| Compound | Symmetry | Functional | Magnetic moment per atom [μ_B/atom] |
|---|---|---|---|
| Ba2PaAmO6 | R-3m | DFT (r2SCAN) | 0.00 |
| Ga₃Fe₁₃ | #38 | DFT (r2SCAN) | 2.11 |
| VSc₃Mg₂S₈ | #166 | DFT (r2SCAN) | 0.00 |
| Fe₂B₇ | #55 | DFT (r2SCAN) | 0.00 |
| Cd₂Eu₂As₃ | #12 | r²SCAN+rVV10 | 2.00 |
| vanadium digermanide | #180 | DFT (r2SCAN) | 0.14 |
| Mo₂CaO₄ | #59 | r²SCAN+U | 0.00 |
| Tl₂Mn(SeO₄)₂·6H₂O | #14 | r²SCAN+U | 0.16 |
| filled skutterudite Co₄SrSb₁₂ | - | DFT (r2SCAN) | 0.12 |
| TiInNiS₃ | #11 | DFT (r2SCAN) | 0.00 |
| Mg3CrN3 | P63/mmc | DFT (r2SCAN) | 0.00 |
| FeCu₃K₂F₁₂ | #1 | r²SCAN+U | 0.17 |
| PtRh₅Mn₆ | #65 | DFT (r2SCAN) | 0.00 |
| Fe2O(BO3) | P21/c | r²SCAN+U | 0.00 |
| Li2FeO2 | C2/m | r²SCAN+U | 0.00 |
| PuHF | P4/nmm | DFT (r2SCAN) | 1.99 |